Simulation summary

Within r²SCAN ΔSCF on r²SCAN+rVV10 geometries, an O atom (in C13H17HfO4; bonded to C and Hf; accepting an H bond from O) of the adsorbed product of the step O-Hf(MeCp)2(OMe)* + O3 → O-Hf(MeCp)(OMe)(MeCpO3)* (earlier: Hf(MeCp)2Me(OMe) binds at O-H and loses Me as CH4) on α-cristobalite SiO2(101) with 4.9 single silanols per nm² (coverage 0.61 per nm²) (remark: not checked against measurements; the product may have lower forms) is found to have a core-level O 1s binding-energy shift (relative to O bonded to C and Hf in gaseous Hf(MeCp)2Me(OMe)) of 1.01 eV, an initial-state part of the O 1s shift (relative to O bonded to C and Hf in gaseous Hf(MeCp)2Me(OMe)) of 1.58 eV and a final-state (screening) part of the O 1s shift (relative to O bonded to C and Hf in gaseous Hf(MeCp)2Me(OMe)) of -0.57 eV. a (001) superlattice of rock-salt MgO and BeO (2 and 1 cation planes in turn, stress-free, space group Cmc21, pseudocubic axes a ≤ b, single domain at 0 K and fixed strain) was studied in DFT (LDA) (remark: not checked against measurements; the rock-salt cell is probably only metastable; functionals give different forms of the rock-salt cell; functionals give different space groups; r2SCAN+rVV10 misses the rise in permittivity seen in real (Be,Mg)O films), where its finite-field dielectric constant along the stacking direction between ±1 MV/cm equals 33.2, its change in cross-plane polarization from 0 to 1 MV/cm equals 2.85 μC/cm2 and its energy storage density at 1 MV/cm perpendicular to the layers equals 1.41 J/cm³. Within RPBE//r²SCAN+rVV10, the reaction HBr(g) → Br(surface) + 1/2 H2(g) on initially bare Si(100), with buckled dimers (p(2×2)), after adsorbing 5.1 Br per nm² (1.18 nm² cell) (remark: r2SCAN+rVV10 missed its lab check on metals) is found to have an avg. reaction energy, zero to current coverage of -1.47 eV. Within ωB97M-V//ωB97X-D3(BJ), the gas-phase dissociative electron attachment e⁻ + AlMe(nPr) → Al(nPr) + CH3⁻ (remark: not checked against measurements) is found to have a thermodynamic energy threshold E$_{thr}$ at 0 K of 1.76 eV. An O atom (bonded to 2 In and 1 Zn; to 3 In without the defect; 3.43 Å from the defect) at an O vacancy holding two H (charge 0; as two H on metals; the missing O was bonded to 1 In, 1 Ga and 1 Zn; nearest metals Ga at 1.8 Å, Zn at 2.2 Å, In at 2.3 Å, Zn at 2.8 Å and Ga at 3.6 Å) in a-InGaZnO$_{4}$ was studied in LAK on r²SCAN geometries (remark: such values missed their lab check; a learned potential made the glass; includes a lasting rearrangement of the glass), where its ¹⁷O quadrupolar coupling constant C_Q equals 5.16 MHz. SiC/Ir(211) was studied in RPBE//rev-vdW-DF2 (remark: the same calculation in rev-vdW-DF2 missed its lab check), where its formation energy referenced to gas-phase CH$_{4}$, SiH$_{4}$ and H$_{2}$ equals 0.40 eV. AlN, layered hexagonal, buckling suppressed by constraint, In dopant on 33.3% of cation sites (lattice-matched in plane to wurtzite (0001), biaxially strained by +2%, one SQS supercell (Al$_{32}$In$_{16}$N$_{48}$)) was studied in r²SCAN+rVV10 (remark: not checked against measurements), where its energy relative to the wz film equals 394.0 meV per formula unit. Within DFT (r2SCAN), diffusion of the O vacancy in bulk corundum Al2O3 (q = +2) (remark: not checked against measurements; no finite-size charge correction) is found to have a diffusion barrier of 1.88 eV. the gas-phase dissociative electron attachment e⁻ + BMe(NH3) → B(NH3)⁻ (as loosely held pieces) + CH3 was studied in r²SCAN-D4//ωB97X-D3(BJ) (remark: not checked against measurements), where its thermodynamic energy threshold E$_{thr}$ at 0 K equals -0.09 eV. Within r²SCAN-D4//PBE0-D3(BJ), the gas-phase reaction SnCl4 → SnCl3 + Cl is found to have a BDE at 298 K of 339.5 kJ/mol. Within RPBE + transition-state theory with a kT/h prefactor, Si dangling bond with two Si and one O back bonds near the interface of Si(001) with a HfO$_{2}$/SiO$_{2}$ stack (0.6 Å into the Si from interface 1, the upper (001) face of Si against SiO2, total charge 0, reaction: Si• + NH3 → Si-NH2 + H) (remark: one path at one site in one model; the bonds that change differ from those named; the released atom ends up bonded, not free; may include a change elsewhere in the stack; the products have a lower arrangement; not checked against measurements) is found to have a log10 k$_{r}$ (s⁻¹, ZPE-corrected, T = 125 °C) of 5.9 and a log10 k$_{r}$ (s⁻¹, ZPE-corrected, T = 400 °C) of 9.0. Within optB88-vdW//rev-vdW-DF2, the dissociation of adsorbed MoO$_{2}$Br$_{2}$ into adsorbed MoOBr$_{2}$ and O on O-precovered Mo(110) (10.7 O atoms per nm²) (cell cross-section 1.12 nm^2) (remark: the same calculation in rev-vdW-DF2 missed its lab check on clean surfaces' barriers; the layer rearranges into a higher form than its reference, and a lower one may exist; it may split as it lands; the layer has a lower arrangement that the search missed; the saddle has no imaginary mode on a rigid slab; an earlier saddle may be higher) is found to have a forward barrier E$_{a}$,fwd, referenced to the adsorbed reactant of 0.65 eV. Within LDA on r²SCAN+rVV10 geometries, a free-standing (001) film of 6 cation layers cut from polar orthorhombic (Pca21) HfO2 (polar axis c, in-plane lattice relaxed, with areas as cut, with 1 × (OH⁻ added on the positive face and H⁺ added on the negative face) per 26 Å² cell) (remark: not checked against measurements) is found to have an E$_{surf}$ (mean of both faces, relative to the crystal and free H2O at 0 K) of 1.32 J m⁻², a relative energy (references: bulk monoclinic P21/c and free H$_{2}$O, 0 K) of 408.3 meV per cation and an E(parent bulk) − E(monoclinic P21/c bulk) of 48.6 meV per cation. Within DFT (r2SCAN), the Σ7 (321)[-111] symmetric tilt grain boundary in rock-salt MgO (remark: not checked against measurements) is found to have a work of separation from the relaxed surface energies of the pristine crystal of 3.03 J m⁻² and a work of separation of the perfect crystal along the grain boundary planes of 5.60 J m⁻². A C atom (in CH3; bonded to 3 H, and to 2 Ru of the surface) of reacted GaMe3 (split into CH3Ga (on Ru), CH3 (on Ru) and CH3 (on Al and Ru)) on RuAl(110) (clean surface) (at a coverage of 1.00/nm²) was studied in r²SCAN ΔSCF on r²SCAN+rVV10 geometries (remark: not checked against measurements; other products may be lower), where its work-function-corrected C 1s BE shift (adsorbate-free surface Φ added) relative to C coordinated to 3 H and one Ga in trimethylgallium (TMG) vapor equals -0.95 eV, its initial-state part of the C 1s shift (relative to C bonded to 3 H and Ga in gaseous GaMe3, after adding the adsorbate-free surface's work function) equals 2.09 eV and its final-state (screening) part of the C 1s shift (relative to C bonded to 3 H and Ga in gaseous GaMe3, after adding the adsorbate-free surface's work function) equals -3.04 eV. a zero-bias MIM junction of FE Hf$_{0.5}$Zr$_{0.5}$O$_{2}$(001) (Pca2_1) with Mo(110) on both sides (8-cation-layer monodomain film, cation-ordered, biaxially strained by +2%, sharp interfaces, bcc Mo electrodes strained to the film lattice, P referenced to cubic fluorite) was studied in r²SCAN+rVV10 (remark: this method missed its lab check; includes any change in the interface's bonding), where its change in electron Schottky barrier height on polarization reversal (P away from minus toward the electrode) equals 0.11 eV, its Δφ$_{Bn}$ on switching P from pointing toward the electrode to pointing away from it, scaled to the thick-film limit equals 0.11 eV and its effective screening length equals 0.010 angstrom.